{"compound": "BaZnBr4", "space_group": "P212121", "method": "r²SCAN+U, scaled to measurement", "r²SCAN+U emission energy E_em of Mn²⁺ [eV]": 2.33}
{"compound": "0.5-micron-thick AlIn₃As₃P with 1E15/cm³ doping", "method": "PBE phonon scattering with HSE06-matched bands in an energy-diffusion equation", "drift velocity of electrons at the breakdown electric field [10⁷ cm/s]": 0.474}